Simulation summary

r²SCAN molecular dynamics gives one impact of a neutral 50 eV Ar atom on bare Ru(0001) (incident along the normal, on a line that passes 0.77 Å from Ru at the top and 1.30 Å from Ru 2.0 Å below the top, slab at 0 K, depths below the host's highest atom, negative above it) (remark: one trajectory, not a mean) a slab KE at t = 130.2 fs of 7.53 eV and a slab KE at t = 546.9 fs of 6.88 eV.
r²SCAN molecular dynamics predicts that one impact of a neutral 50 eV Ar atom on α-quartz SiO2(0001) with 9.7 geminal silanols per nm², after 9.7 exchanges per nm² of OH for F (incident along the normal, aimed at a point 0.1 Å from the highest Si atom, on a line that passes 0.91 Å from F 1.3 Å above the top and 0.10 Å from Si at the top, slab at 0 K, depths below the host's highest atom, negative above it) (remark: one trajectory, not a mean) has a slab KE at t = 307.5 fs of 13.27 eV and a slab KE at t = 347.8 fs of 11.90 eV.
r²SCAN molecular dynamics predicts that one impact of a neutral 35 eV Ar atom on monolayer of WSe2 (incident along the normal, on a line that passes 0.51 Å from Se at the top and 1.48 Å from W 1.7 Å below the top, slab at 0 K, depths below the host's highest atom, negative above it) (remark: one trajectory, not a mean) has a slab KE at t = 45.1 fs of 9.65 eV, a slab KE at t = 55.9 fs of 14.26 eV, a slab KE at t = 66.1 fs of 15.73 eV, a slab KE at t = 75.8 fs of 15.19 eV, a slab KE at t = 85.5 fs of 14.10 eV and a slab KE at t = 126.8 fs of 7.59 eV.
r²SCAN molecular dynamics predicts that one impact of a neutral 50 eV Ar atom on bare Si0.5Ge0.5(100), with buckled dimers (p(2×2)) (incident at 30° from the normal, on a line that passes 1.60 Å from Ge 1.5 Å below the top and 0.75 Å from Ge 2.9 Å below the top, slab at 0 K, depths below the host's highest atom, negative above it) (remark: one trajectory, not a mean) has a slab KE at t = 26.8 fs of 1.39 eV, a slab KE at t = 31.3 fs of 7.52 eV, a slab KE at t = 49 fs of 24.31 eV, a slab KE at t = 72 fs of 22.14 eV, a slab KE at t = 103.2 fs of 10.00 eV and a slab KE at t = 125.8 fs of 5.96 eV.